| Crystal | Symmetry | System | Functional | Remark | Result |
|---|---|---|---|---|---|
| VH4O2Cl2 | C2/m | Br substituting for Cl, 1 in 10 | PBEsol | not the ground state | substitution energy 0.44 eV |
| Ti<sub>8</sub>Ir<sub>2</sub>Ga(0 0 1) slab | C2/m, no. 12 | 11.9 Å slab | r2SCAN | - | density of states within about 0.2 eV of the Fermi level 0.931 states/eV per atom |